Computed values

When Au3Ag2MgSr in C2 is calculated with HSE12s, the computed electronic band gap is 0.00 eV.
When Zn5MgS6 in C222 (-1% [001] uniaxial strain) is calculated with HSE06, the computed electronic band gap is 3.52 eV.
When TiPbAs2O8 in C2/m (in the unit cell of BaTiAs2O8) is calculated with DD-PBE0, the computed electronic band gap is 4.79 eV.
We ran SCAN on δ-TiU2 and found that its computed electronic band gap is 0.00 eV.
We ran AK13 on AlKFr2Cl6 in Fm-3m and found that its computed electronic band gap is 6.78 eV.
When Au2VNb3 in C2/m is calculated with HSE06, the computed electronic band gap is 0.00 eV.
We ran HSE06 on CrBa3N3 in Cmcm and found that its computed electronic band gap is 0.00 eV.
When C8H10 in P21/c (at 1 GPa) is calculated with HSE06+D3, the computed electronic band gap is 5.23 eV.
We ran rMS-RPBEl on NiMnBaP2 in I-4m2 (applied [001]–[100] shear of +3%) and found that its computed electronic band gap is 0.00 eV.
When TaGaPb4O8 in Cmmm (P = 6 GPa) is calculated with HSE06, the computed electronic band gap is 2.58 eV.
We ran LDA on Cu2MgF12 in P-4m2 (in the unit cell of MgAu2F12) (remark: doubtful: the gap is so narrow that the bands may be crossed or inverted) and found that its computed electronic band gap is 0.13 eV.
We ran optPBE-vdW on Bi2Hg4LiCs in P3m1 and found that its computed electronic band gap is 0.00 eV.